| Crystal | System | Method | Enthalpy of mixing from the two-dimensional end members SnPt2S2Se4 and SnPt2S2Te4 of the same structure type [meV atom⁻¹] |
|---|---|---|---|
| SnPt2S2TeSe3 | 2D sheet | MACE-MPA-0+D3(BJ) (machine-learned potential) | 4.746 |
| SnPt2S2Te2Se2 | 2D sheet | MACE-MPA-0+D3(BJ) (machine-learned potential) | -3.679 |